* VO$_{2}$ (space group Fmm2), on the lattice of TaO2: r2SCAN+D3(BJ) density of electronic states g(E) within roughly 0.2 eV on either side of the Fermi level 0.178 states/eV per atom, mean magnitude of the group velocity on the Fermi surface 3.141 10⁵ m/s, spin polarization near E$_{F}$ 95.41 %, maximum site-projected spin moment 0.956 μB
* BaTiSe3 (space group P63/mmc): WC (remark: doubtful) density of electronic states g(E) within roughly 0.2 eV on either side of the Fermi level 0.372 states/eV per atom
* TiIr4Cu (space group F-43m): r²SCAN density of electronic states g(E) within roughly 0.2 eV on either side of the Fermi level 1.137 states/eV per atom
* PdZrSi$_{3}$ (space group P2/m): PBEsol density of electronic states g(E) within roughly 0.2 eV on either side of the Fermi level 0.237 states/eV per atom, modulus of rigidity (Hill average) 67.39 GPa, VRH-averaged elastic modulus E 175.2 GPa, ν$_{VRH}$ 0.300, polycrystalline P-wave velocity 6.393 km s⁻¹, shear sound speed (polycrystalline) 3.419 km s⁻¹